Within r2SCAN+rVV10, I41md NbAs(001) on Pnma Ni2Si(001) (remark: the work of separation and contact potential missed their lab checks) is found to have an ideal work of separation (W_sep) of 2.28 J/m^2 and a contact potential difference Φ(NbAs) − Φ(Ni2Si) of -0.27 eV.
Ag(111) on Mo2C(101) (ζ-Fe2N structure) was studied in r2SCAN+rVV10, where its separation work equals 2.30 J/m^2, its W_adh (upper limit 2 × metal surface energy) equals 2.30 J/m^2 and its Young contact angle θ_Y equals 31 degrees.
boron phosphide (111)B/AgCd2GaS4 (110) was studied in r2SCAN+rVV10, where its ideal work of separation (W_sep) equals 0.69 J/m^2, its minimum atom–atom distance between film and substrate equals 1.75 Å and its interfacial dipole energy equals -0.15 eV.
Within r2SCAN+rVV10, Mo(110) on ZrC(110) (rock salt structure) is found to have a separation work of 4.24 J/m^2, a W_adh (upper limit 2 × metal surface energy) of 4.24 J/m^2 and a Young contact angle θ_Y of 75 degrees.
Within r2SCAN+rVV10, nickel(II) sulfide (11-20)/ruthenium diphosphide (010) (remark: this method failed a lab check: work of separation) is found to have an ideal work of separation (W_sep) of 1.22 J/m^2.
Within r2SCAN+rVV10, P63/mcm Zr5Al3C(0001) on Cmm2 V2MoO8(010) (remark: this method failed a lab check: work of separation) is found to have an ideal work of separation (W_sep) of 3.45 J/m^2.
Within r2SCAN+rVV10, TiN(001) on TiO2(100) (rutile structure) (remark: this method failed a lab check: a work of adhesion's change between two substrates) is found to have a separation work of 1.30 J/m^2, a W_adh (upper limit 2 × metal surface energy) of 1.30 J/m^2 and a Young contact angle θ_Y of 98 degrees.
Within r2SCAN+rVV10, the iridium (111)/aluminum phosphate (10−12) interface (remark: this method failed a lab check: a work of adhesion's change between two substrates) is found to have a separation work of 0.86 J/m^2, a W_adh (upper limit 2 × metal surface energy) of 0.86 J/m^2 and a Young contact angle θ_Y of 136 degrees.
Within r2SCAN+rVV10, tin (101)/AgScSe2 (10-10) (remark: this method failed a lab check: work of separation) is found to have an ideal work of separation (W_sep) of 0.70 J/m^2.
zinc orthostannate (101) [spinel (111)]/cubic hafnium oxide (111) was studied in r2SCAN+rVV10, where its ideal work of separation (W_sep) equals 0.75 J/m^2 and its interfacial dipole energy equals 1.83 eV.
Within r2SCAN+rVV10, silicon disulfide (100)/SiC2N4 (111) is found to have an ideal work of separation (W_sep) of 0.24 J/m^2.
Within r2SCAN+rVV10, LaMg (100)/tantalum nitride (11-20) (P-62m) is found to have an ideal work of separation (W_sep) of 2.54 J/m^2 and a contact potential difference Φ(LaMg) − Φ(TaN) of -2.55 eV.
beryllium oxide (0001)A/yttrium scandate (110) was studied in r2SCAN+rVV10, where its ideal work of separation (W_sep) equals 2.01 J/m^2, its minimum atom–atom distance between film and substrate equals 1.61 Å and its interfacial dipole energy equals 1.11 eV.
cubic tantalum nitride (100)/boron arsenide (100) was studied in r2SCAN+rVV10 (remark: this method failed a lab check: work of separation), where its ideal work of separation (W_sep) equals 2.14 J/m^2.
holmium (10-10)/lutetium niobate (010) was studied in r2SCAN+rVV10 (remark: this method failed a lab check: work of separation), where its ideal work of separation (W_sep) equals 1.45 J/m^2.
tantalum phosphide (001)/triclinic HZO (001) [baddeleyite (001)] was studied in r2SCAN+rVV10 (remark: this method failed a lab check: work of separation), where its ideal work of separation (W_sep) equals 1.40 J/m^2.
niobium triselenide (001)/calcium tungstate (001) was studied in r2SCAN+rVV10 (remark: this method failed a lab check: work of separation), where its ideal work of separation (W_sep) equals 0.24 J/m^2.
I41md NbP(001) on P63/mmc AuSn(10-11) was studied in r2SCAN+rVV10 (remark: the work of separation and contact potential missed their lab checks), where its ideal work of separation (W_sep) equals 1.66 J/m^2.
Within r2SCAN+rVV10, Pmc21 InGaN2(010) [wurtzite (10-10)] on P3121 GeO2(10-10) is found to have an ideal work of separation (W_sep) of 1.89 J/m^2 and an interfacial dipole energy of -0.88 eV.
Within r2SCAN+rVV10, P3121 GeO2(10-10) on Pca21 Bi2MoO6(120) is found to have an ideal work of separation (W_sep) of 0.63 J/m^2.
Within r2SCAN+rVV10, BST50 (110) [perovskite (100)]/calcium hydride chloride (001) is found to have an ideal work of separation (W_sep) of 0.60 J/m^2 and an interfacial dipole energy of 0.90 eV.
niobium phosphide (001)/Nb4N5 (001) was studied in r2SCAN+rVV10 (remark: the work of separation and contact potential missed their lab checks), where its ideal work of separation (W_sep) equals 1.72 J/m^2 and its contact potential difference Φ(NbP) − Φ(Nb4N5) equals 1.47 eV.
cobalt triantimonide (110)/cubic gallium nitride (110) was studied in r2SCAN+rVV10, where its ideal work of separation (W_sep) equals 1.19 J/m^2 and its interfacial dipole energy equals -0.09 eV.
Within r2SCAN+rVV10, Ge2ON2 (100)/silica (101) (I-42d) is found to have an ideal work of separation (W_sep) of 2.48 J/m^2 and an interfacial dipole energy of 2.09 eV.
hafnium disulfide (0001)/copper(I) chloride (111)A was studied in r2SCAN+rVV10, where its ideal work of separation (W_sep) equals 0.54 J/m^2 and its interfacial dipole energy equals 0.37 eV.
Ni3Sn4 (100)/thallium fluoride (100) was studied in r2SCAN+rVV10 (remark: this method failed a lab check: work of separation), where its ideal work of separation (W_sep) equals 0.32 J/m^2.
Within r2SCAN+rVV10, copper aluminum diselenide (101)/YAG (110) is found to have an ideal work of separation (W_sep) of 1.25 J/m^2 and an interfacial dipole energy of 1.17 eV.
Cmcm TaB(010) on P-3m1 Ta2C(10-10) was studied in r2SCAN+rVV10, where its ideal work of separation (W_sep) equals 5.61 J/m^2, its minimum atom–atom distance between film and substrate equals 2.11 Å and its contact potential difference Φ(TaB) − Φ(Ta2C) equals 0.61 eV.
Within r2SCAN+rVV10, Fm-3m LaBi(100) on P3121 GeO2(10-11) (remark: this method failed a lab check: work of separation) is found to have an ideal work of separation (W_sep) of 1.38 J/m^2.
Within r2SCAN+rVV10, copper tantalum selenide (110)/indium phosphide (110) is found to have an ideal work of separation (W_sep) of 0.68 J/m^2 and an interfacial dipole energy of 1.63 eV.
Within r2SCAN+rVV10, copper niobium selenide (110)/AlGaAs2 (112) [zincblende (110)] is found to have an ideal work of separation (W_sep) of 0.72 J/m^2 and an interfacial dipole energy of 1.26 eV.
boron carbide (010)/neodymium oxysulfide (01-11) was studied in r2SCAN+rVV10, where its ideal work of separation (W_sep) equals 1.48 J/m^2 and its interfacial dipole energy equals 2.07 eV.